Simulation summary

Calculations on a Ga atom (neighbours O at 1.88, 1.90, 1.95 and 2.01 Å; H at 1.67 Å; nearest metal In at 2.95 Å; 1.67 Å from the defect) at an O vacancy holding two H (charge 0; as two H on metals; the missing O was bonded to 2 In, 1 Ga and 1 Zn; nearest metals Ga at 2.1 Å, In at 2.2 Å, Zn at 2.3 Å, In at 2.5 Å and Zn at 3.2 Å) in a-InGaZnO4 with HSE06 ΔSCF on r2SCAN geometries (remark: not checked against measurements; a learned potential made the glass) yield a Ga 2p core-level binding energy shift relative to the Ga average in the defect-free film of 0.06 eV.